Calculated properties

Formula	Space group	Case	Method	Remark	Result
Mg3Ir2PtIn3	P-62m	-	MS-PBEl	-	volume 17.6 Å^3/atom
MgZn5S4Te2	#156	-	r2SCAN+SOC	-	calculated minimum direct energy gap 0.487 eV
SrPbSO6	P312	-	r²SCAN	-	volume 13.4 Å^3/atom
CaRu2P2	#139	on the lattice of YbRu2P2	PET-OMat-S (machine-learned potential)	-	softest optical mode frequency at q = 0 (negative if unstable) 162.0 cm^-1
Rb4AuI3	#65	-	MACE-MPA-0 (machine-learned potential)	without LO-TO splitting	highest optical phonon frequency at Γ 81 cm^-1
CdGaAlSTe2Se	#1	-	r²SCAN	-	mass density 4.755 g/cm^3; mean nearest-neighbour distance 2.441 Å; length of lattice vector a 5.936 Å; lattice constant b 6.115 Å; length of lattice vector c 6.914 Å; avg. distance from Se to its 3 NNs 2.517 Å
Ti4Zn3Hg	#139	-	r²SCAN	-	volume 16.2 Å^3/atom
LuAl2N3	#44	-	r²SCAN	-	softest optical mode frequency at q = 0 (negative if unstable) 162.8 cm^-1
RbAu3Si	#160	-	rSCAN	doubtful: the gap is so narrow that the bands may be inverted	hole effective mass (harmonic mean over directions) 0.242 m₀
KLaZr2O6	#123	-	SevenNet-0 (machine-learned potential)	-	C44 63.11 GPa; VRH Poisson's ratio 0.290; vL (polycrystal) 7.120 km s⁻¹; polycrystalline shear wave velocity 3.873 km s⁻¹; ΘD (elastic) 526.4 K
Sr3Ga2O6	#139	-	PBEsol	-	formation energy -2.51 eV/atom
CsLi2BiBr6	#148	-0.5% biaxial strain in the (10-10) plane	PBEsol	-	static k value 8.8
Ba3SrO4	#221	-	AM05	doubtful: it includes the strain energy of another functional's geometry	mixing enthalpy with respect to Fm-3m BaO and Fm-3m SrO 29.31 meV atom⁻¹
ScLiGa2	#166	-	r²SCAN	-	average DOS within approximately ±0.2 eV of the Fermi level 0.308 states/eV per atom; mean carrier speed at the Fermi energy 5.353 10⁵ m/s; ħω_p (directional average) 3.904 eV; Drude ħω_p (ab-plane component) 3.763 eV; c-axis unscreened plasma energy 4.171 eV; orientation-averaged ρλ product 19.36 10⁻¹⁶ Ω m²
TiCu2Al	Fm-3m	+2% biaxial strain in the (110) plane	EAM (force field)	without LO-TO splitting	highest optical phonon frequency at Γ 243 cm^-1
TaPd5	#65	-	PBEsol+DMFT	-	highest long-lived on-site d-electron moment in the paramagnetic (PM) phase 0.018 μB; largest instantaneous d-electron local moment 0.747 μB; quasiparticle mass enhancement factor m*/mb 1.024